DFT results

Cr2Si (Immm) / r2SCAN meta-GGA / formation energy: -0.09 eV atom⁻¹
GeSi2O2 (P4_2/mnm, #136) / r2SCAN meta-GGA / formation energy: -1.53 eV atom⁻¹
MgSbO(PO4) (C2/c, #15) / r2SCAN+U+rVV10 / formation energy: -2.42 eV atom⁻¹
LaGdO2 (R-3m) / r2SCAN meta-GGA / formation energy: -3.07 eV atom⁻¹
Ti4FeNi3Pb3Bi (R3m, #160) / r2SCAN meta-GGA / formation energy: -0.22 eV atom⁻¹
CaMg5Bi3 (P2/m, #10) / r2SCAN meta-GGA / formation energy: -0.44 eV atom⁻¹
NaRuO3 (R-3c, #167) / r2SCAN meta-GGA / formation energy: -1.37 eV atom⁻¹
LaNi2Au3Sb4 (Pc, #7) / r2SCAN+rVV10 / formation energy: -0.41 eV atom⁻¹
Pr3Lu3CrSbTe (P-6, #174) / r2SCAN meta-GGA / formation energy: -0.69 eV atom⁻¹
Sb2TeO8 (P-1), no spin / r2SCAN meta-GGA / formation energy: -1.13 eV atom⁻¹
ordered GeTe0.5S0.5 (Pmc2_1, #26) / r2SCAN+rVV10 / formation energy: -0.10 eV atom⁻¹
molybdenum(III) oxide (Mo2O3) (Fddd, #70) / r2SCAN+U / formation energy: -1.82 eV atom⁻¹
Ca2PdZrO6 (P2_1/m, #11) / r2SCAN meta-GGA / formation energy: -2.60 eV atom⁻¹
zinc silicate phase II / HSE06 hybrid DFT / formation energy: -2.15 eV atom⁻¹; vs measured: Zn2SiO4 (R-3): formation enthalpy -1636.7 kJ/mol, or -2.4233 eV/atom (298 K)
ScAlTiO5 (P4/nmm, #129) / r2SCAN meta-GGA / formation energy: -3.23 eV atom⁻¹
B-niobium pentoxide (C2/c, #15) / r2SCAN meta-GGA / formation energy: -2.89 eV atom⁻¹; vs measured: Nb2O5 (phase not stated): formation enthalpy -1905 kJ/mol (298 K)
TiIrF5 (P-1) / r2SCAN+U / formation energy: -2.78 eV atom⁻¹
ZnScNb2N5 (C2/m) / r2SCAN meta-GGA / formation energy: -1.09 eV atom⁻¹
Pt4Ge (I4/mmm, #139) / r2SCAN meta-GGA / formation energy: -0.26 eV atom⁻¹
Fe4S3 (P-1, #2) / r2SCAN+rVV10 / formation energy: -0.36 eV atom⁻¹
ScAs3Se6 (P-1) / r2SCAN+rVV10 / formation energy: -0.51 eV atom⁻¹
Y2BeO4 (Pnma, #62) / r2SCAN meta-GGA / formation energy: -3.59 eV atom⁻¹
AgTiNbO5 (Cm, #8) / r2SCAN+rVV10 / formation energy: -2.55 eV atom⁻¹
Mn4AlSnGe (P6/mmm) / r2SCAN meta-GGA / formation energy: 0.03 eV atom⁻¹